Simulation summary

The reaction HfCp(NMe2)3 → C11H22HfN3* + H* (by C-H scission; HfCp(NMe2)3 = (cyclopentadienyl)tris(dimethylamido)hafnium) at a full inhibitor layer of hexafluoroacetylacetone (enol) (bound by Hhfac → C5HO2F6* + ½ H2; 2.0 per nm²), less one molecule per cell, on bare W(110) (1.48 nm² cell, gas at 10 Pa) was studied in transition-state theory on optB88-vdW//r2SCAN+rVV10 (remark: not checked against measurements; an unconfirmed saddle; assumes that the H is carried off; with estimated vibrations), where its log10 of net reaction events per site per second at 150 °C, disregarding competing reactions equals -0.6, its log10 of net reaction events per site per second at 250 °C, disregarding competing reactions equals 2.0 and its log10 of net reaction events per site per second at 350 °C, disregarding competing reactions equals 3.4.

The reaction OH* + HexSH → C6H13S* + H2O (HexSH = hexanethiol) on amorphous SiO2 with 4.1 OH per nm² (1.45 nm² cell, gas at 10 Pa) was studied in transition-state theory on HSE06-D3(BJ)//r2SCAN+rVV10 (remark: r2SCAN+rVV10 missed its lab check on sticking probabilities; one patch of a glass that a learned potential made; the slab has a lower form), where its log10 of net reaction events per site per second at 150 °C, disregarding competing reactions equals -7.6, its log10 of net reaction events per site per second at 250 °C, disregarding competing reactions equals -6.4, its log10 of net reaction events per site per second at 350 °C, disregarding competing reactions equals -5.6 and its log10 of net reaction events per site per second at 450 °C, disregarding competing reactions equals -5.0.

Within transition-state theory on optB88-vdW//r2SCAN+rVV10, the reaction [C5H14NSi]* + Hf(NMe2)4 → NMe2* + [C5H14NSi]Hf(NMe2)3* (Hf(NMe2)4 = tetrakis(dimethylamido)hafnium) at a full inhibitor layer of (dimethylamino)trimethylsilane (bound by SiMe3(NMe2) → SiC5H14N* + ½ H2; 1.9 per nm²) on Ru(0001) (clean surface) (10 Pa gas pressure, 1.57 nm² cell) (remark: not checked against measurements; from a constrained structure, not a true saddle; the product can fall back, so it assumes a further step that takes 1 s; with estimated vibrations) is found to have a log10 of net reaction events per site per second at 150 °C, disregarding competing reactions of -20.8, a log10 of net reaction events per site per second at 250 °C, disregarding competing reactions of -20.1 and a log10 of net reaction events per site per second at 350 °C, disregarding competing reactions of -20.0.

Within transition-state theory on r2SCAN+rVV10, the reaction [C4H10N]* + MoCl5 → Cl* + [C4H10N]MoCl4 at a full inhibitor layer of butylamine (bound by BuNH2 → C4H10N* + ½ H2; 5.9 per nm²) on Mo(110) (clean surface) (10 Pa gas pressure, 1.54 nm² cell) (remark: not checked against measurements; each molecule is taken to wait as the bound ion; from a constrained structure, not a true saddle; the adsorbed precursor is ionized, so this holds only at about one per cell; the top may be a constrained point on the way into the layer; with estimated vibrations) is found to have a log10 of net reaction events per site per second at 250 °C, disregarding competing reactions of -5.8, a log10 of net reaction events per site per second at 400 °C, disregarding competing reactions of -3.1 and a log10 of net reaction events per site per second at 550 °C, disregarding competing reactions of -2.6.